{"compound": "a-SiO2 (4.1 OH/nm²)", "system": "band of the Si-O stretch of OH bonded to Si (mixed with the Si-O stretch of O bonded to Ru and Si; the highest in wavenumber of 3 such; one mode per cell) at the reacting site after the step O-H* + O-Ru(C5H5)* → (O)2Ru* + CpH (earlier: RuCp2 binds at O-H and loses Cp as CpH), 1.5 nm² cell", "method": "r²SCAN+rVV10", "remark": "one small patch, and a learned potential made the glass; the product may have lower forms", "d_avg of the bonds involved in the stretching mode [Å]": 1.607, "Cartesian harmonic force constant k coupling the two atoms along their bond [eV/Å²]": 29.8, "weight of the assigned motion in the band [%]": 44}
{"compound": "NH2/NH-terminated β-Si3N4(0001) (6.0 NH2 nm⁻², 6.0 NH nm⁻²)", "system": "band of the antisymmetric Si-N stretch of NH bonded to two Si (the higher in wavenumber of 2 such; one mode per cell) at the reacting site after the step N-H* + Si(nPr)Cl3 → N-Si(nPr)Cl2* + HCl, 1.5 nm² cell", "method": "rev-vdW-DF2", "remark": "the product may have lower forms", "d_avg of the bonds involved in the stretching mode [Å]": 1.711}
{"compound": "amorphous InGaZnO4 with 6.9 OH per nm²", "system": "band of the O-H stretch of hydrogen-bonded OH bonded to two Zn (one mode per cell) at the reacting site before the step O-AlCl2* + H2O → O-AlCl(OH)* + HCl (earlier: AlCl3 monomer binds at O-H and loses Cl as HCl), 1.2 nm² cell", "method": "r²SCAN+rVV10", "remark": "one small patch, and a learned potential made the glass", "d_avg of the bonds involved in the stretching mode [Å]": 0.971, "Cartesian harmonic force constant k coupling the two atoms along their bond [eV/Å²]": 45.7, "H-bond contact distance between H and O [Å]": 2.17}
{"compound": "bare (0001)-oriented Ru", "system": "band of the W-F stretch of F bonded to W (one mode per cell) at the reacting site after the step WF4* → WF3* + F* (earlier: WF6 dissociates at its bond to F, then the fragment gives F to the face), 1.0 nm² cell", "method": "DFT-PBEsol", "remark": "the product may have lower forms", "d_avg of the bonds involved in the stretching mode [Å]": 1.882}